BaCaAg4S4 (No. 12) by DFT-HSE06 -> formation energy per atom -1.00 eV per atom
Sc2SbAsO6 (No. 160) by DFT-r2SCAN -> formation energy per atom -2.55 eV per atom
V2Al (No. 63) by DFT-PBEsol -> formation energy per atom -0.14 eV per atom
GaB3N3As (No. 160) by DFT-r2SCAN -> formation energy per atom -0.30 eV per atom